Calculated properties

With r2SCAN+rVV10, we obtain for (cyclopentadienyl)tris(dimethylamido)hafnium adsorbed on a full inhibitor layer of bis(dimethylamino)dimethylsilane (bound by SiMe2(NMe2)2 + H* → SiC4H12N* + C2H7N; 2.1 per nm²), less one molecule per cell, on amorphous SiO₂ film surface with an areal OH density of 4.1/nm² (supercell area of 1.45 nm²) (remark: one patch of a glass that a learned potential made; the reference layer relaxed to a lower form; the slab has a lower form) a nearest-neighbor distance from the molecule's H to surface Si of 3.00 angstrom, a Hf height of the precursor above the pristine layer's top heavy atom of 0.9 angstrom and an adsorbate net charge from Bader analysis of 0.01 e.